First-principles data

Within WC, orthorhombic Ru3Rh2CoAl6 (001) (space group Immm, No. 71) (6.3 Å thick layer) is found to have a density of states within about 0.2 eV of the Fermi level of 0.711 states/eV per atom.
A germanium-on-gallium substitution (next to 1 As and 3 Sb) in trigonal InGa3As3Sb (space group P3m1, No. 156) (1 of 12 replaced) was studied in PET-OMat-S+D3(BJ) (machine-learned potential), where its substitution energy equals 0.63 eV.
A neutral Al vacancy (next to 1 P and 3 Sb) in InAl3P3Sb (space group R3m) (32-atom cell, from the pure elements) was studied in hybrid DFT (HSE06) (remark: doubtful: it includes the strain energy of another functional's geometry), where its formation energy equals 2.90 eV.
An arsenic-on-tellurium substitution (site 2 of 4) in monoclinic Cd4ZnSTe4 (space group Cm, No. 8) (1 of 12 replaced) was studied in DFT (LDA), where its substitution energy equals 1.38 eV.
Within r2SCAN+SOC, a gold-on-palladium substitution in monoclinic SrPd4Al8 (space group C2/m, No. 12) (1 of 8 replaced) (remark: doubtful: it includes the strain energy of another functional's geometry) is found to have a substitution energy of 0.80 eV.
A (001) film of RhNbO4 (about 13 Å thick (on the ordered crystal's own axes), with S for the outermost O) was studied in hybrid DFT (HSE06), where its computed smallest direct gap equals 1.338 eV.
A (100) film of TiPt5 (roughly 10 Å in thickness, outermost Pt sites occupied by Cu) was studied in HISS, where its work function equals 3.74 eV.
A sheet of TaWSe4 (space group Pmma) (1 layer) was studied in hybrid DFT (HSE06), where its work function equals 5.49 eV.
Within CAM-B3LYP, Rb4Mg4Bi3As (space group I4mm) is found to have a computed band gap of 3.30 eV.
A cadmium-on-gold substitution in rhombohedral LaPdAuIn (space group R3m, No. 160) (1 of 8 replaced) was studied in DFT-PBEsol, where its density of states within about 0.4 eV of the Fermi level equals 0.549 states/eV per atom.
Within DFT (r2SCAN), Pd substituting for Pt in L12 CrPt3 (space group Pm-3m) (1 in 24) is found to have a substitution energy of 0.24 eV.
Within TASK, the (10-10) surface of SrPtZn (space group P-62m) (12.5 Å film) is found to have a density of states within about 0.2 eV of the Fermi level of 0.256 states/eV per atom.
tetragonal Mo2Pd3 (110) (space group I4/mmm, No. 139) (7.7 Å thick layer) was studied in MEAM (force field), where its surface energy equals 2.09 J/m².
Within SCAN, a sheet of orthorhombic AuGaTe2 (space group Ibam, No. 72) (number of layers: 2) is found to have a hole mass (harmonic mean over directions) of 0.201 m_e.
tetragonal Rh4CoNi4 (space group I4/mmm, No. 139) was studied in DFT (r2SCAN) (remark: doubtful: it includes the strain energy of another functional's geometry), where its formation energy equals 0.02 eV per atom.
The (11-20) surface of Sc2GeN (space group P63/mmc) (8.0 Å film) was studied in optPBE-vdW, where its density of states within about 0.2 eV of the Fermi level equals 0.659 states/eV per atom.
A neutral nickel-on-aluminum antisite defect (13-fold site) in tetragonal NiAl4 (space group I4/mmm, No. 139) (45-site supercell) was studied in DFT (r2SCAN), where its mean outward shift of the defect site's first shell of neighbours equals -0.048 Å and its largest shift of a host atom equals 0.094 Å.
Within HSE03, monoclinic MgRuO4 (001) (space group P2/c, No. 13) (7.6 Å thick layer) (remark: doubtful) is found to have an electron affinity of 6.06 eV.
A neutral boron self-interstitial in tetragonal ZrCrB (space group P4/nmm, No. 129) (24-site supercell) was studied in DFT (LDA), where its density of states within about 0.4 eV of the Fermi level equals 0.527 states/eV per atom.
Within DFT (r2SCAN), a lutetium-on-strontium substitution (12-fold site) in tetragonal Sr5Bi2O2 (space group P4/mmm, No. 123) (1 of 20 replaced) is found to have a lattice constant a of 5.074 Å, a lattice constant c of 10.04 Å, a mean distance from the doped site to its 2 nearest neighbours of 2.163 Å and a change in volume per atom of -0.853 %.
Within HSEsol, the (11-20) surface of Hf2CSn (space group R3m) (6.6 Å film) is found to have a computed band gap of 0.00 eV.
Within vdW-DF2, In substituting for Cd (site 1 of 5) in Cd5ZnSe6 (space group P1) (1 in 10) (remark: doubtful: it includes the strain energy of another functional's geometry) is found to have a substitution energy of 0.59 eV.
Within optB88-vdW, a neutral sodium-on-lutetium antisite defect in hexagonal NaCaLuH6 (space group P-6, No. 174) (54-atom host supercell, chemical potentials taken from the elemental phases) (remark: doubtful: it includes the strain energy of another functional's geometry) is found to have a formation energy of 6.69 eV.
Within DFT-PBEsol, a tantalum-on-germanium substitution in chalcopyrite ZnGeAs2 (space group I-42d, No. 122) (10% Ta substitution) is found to have a net spin moment of the cell of 1 μB and a largest spin moment on one atom of 0.425 μB.
A sheet of monoclinic PbCdSn2S4 (space group Pm, No. 6) (1L nanosheet) was studied in hybrid DFT (HSE06) (remark: doubtful), where its ionization energy equals 3.57 eV.
Within HSE06+D3(BJ), P substituting for As in As2Te3 (space group P-1) (1 in 14) (remark: doubtful: it includes the strain energy of another functional's geometry) is found to have a substitution energy of 0.40 eV.
Within r2SCAN+D3(BJ), the (001) surface of Sr2Sn (space group Pnma) (20.0 Å film) is found to have a computed smallest direct gap of 0.324 eV.
Within DFT-PBEsol, the (100) surface of YB (space group Cmcm) (8.8 Å film) is found to have a work function of 3.78 eV.
Within HISS, monoclinic Sc2Zr3Ni2 (001) (space group C2/m, No. 12) (15.0 Å thick layer) is found to have a density of states within about 0.2 eV of the Fermi level of 0.618 states/eV per atom.
A lead-on-tin substitution in hexagonal PtCuZn3Sn2 (space group P63/mmc, No. 194) (1 of 12 replaced) was studied in hybrid DFT (HSE06), where its substitution energy equals 0.56 eV.
The (10-10) surface of SrRh2 (space group P63/mmc) (9.3 Å film) was studied in r2SCAN+SOC (remark: doubtful: it includes the strain energy of another functional's geometry), where its surface energy equals 1.12 J/m².
Within DFT-PBEsol, a titanium-on-scandium substitution in hexagonal ScPt2Zn3 (space group P6/mmm, No. 191) (1 of 6 replaced) is found to have a substitution energy of 1.22 eV.